Simulation summary

According to SevenNet-0 (machine-learned potential), NiSiGe (space group P4/mmm, #123) (superlattice period 2 + 2) has a volume of 14.5 Å³/atom. According to DFT (PBEsol), ZrNbAl (space group P4/nmm) has a density of states within about 0.4 eV of the Fermi level of 0.856 states/eV per atom. According to MACE-MPA-0 (machine-learned potential), CuNiO2 (space group Pmmm, #47) (superlattice period 1 + 1) (remark: doubtful: it relaxed to a cell whose proportions differ from the given one's by over 8%) has a shear modulus (Hill average) of 40.38 GPa, a Young's modulus (Hill average) of 109.5 GPa, a Poisson's ratio (Hill average) of 0.356, a longitudinal speed of sound in a polycrystal of 5.542 km/s, a transverse speed of sound in a polycrystal of 2.622 km/s and an elastic Debye temperature of 396.1 K. According to DFT-LDA, zinc-blende gallium bismide has a density of states within about 0.4 eV of the Fermi level of 0.127 states/eV per atom. At the PET-OMAD-S (machine-learned potential) level, YGe2 (space group C2/m, #12) shows a volume of 21.2 Å³/atom. According to DFT (PBEsol), ZrSnGe2O8 (space group Cmmm, #65) (superlattice period 1 + 1) has a hole mass (harmonic mean over directions) of 1.548 m_e. At the TM level, HfLi2Ag2Hg (space group Cm, #8) (remark: doubtful: it includes the strain energy of another functional's geometry) shows a formation energy of 0.02 eV/atom. At the HISS level, MgMnSe2 (space group P4/nmm) (4 + 4 superlattice) (remark: not the ground state) shows a largest spin moment on one atom of 4.720 μB. At the PBEsol+DMFT level, V2Cr2GaSnC2 (space group P-3m1, #164) (superlattice period 2 + 2) shows a largest lasting moment of a d shell in the paramagnet of 0.604 μB, a largest instantaneous moment of a d shell of 2.015 μB and a mass enhancement of the quasiparticles of 1.383. According to PBEsol+SOC, Ti2FeRh (space group Fm-3m) has a density of states within about 0.4 eV of the Fermi level of 0.967 states/eV per atom, a largest spin moment on one atom of 0.748 μB and a largest orbital moment on one atom, in size of 0.009 μB. At the PET-OMat-S (machine-learned potential) level, ScNbN2 (space group P63/mmc) shows a volume of 11.0 Å³/atom. According to HSE06 hybrid DFT, CdHgZn4Se2Te4 (space group C222, #21) (superlattice period 2 + 2) has a theoretical band gap of 0.32 eV. At the PBEsol+DMFT level, TiGeO4 (space group P21) (4 + 4 superlattice) shows a theoretical band gap of 5.30 eV. According to DFT (PBEsol), Fe4MnCoPt4Ni2 (space group P4mm, #99) (superlattice period 1 + 1) has a net magnetic moment of 1.60 μB/atom. At the DFT (PBEsol) level, NbMoAs2 (space group C2, #5) (superlattice period 3 + 3) shows an elastic Debye temperature of 447.8 K. According to v2-sregTM, ScAgCuGa (space group F-43m) has a density of states within about 0.4 eV of the Fermi level of 0.361 states/eV per atom.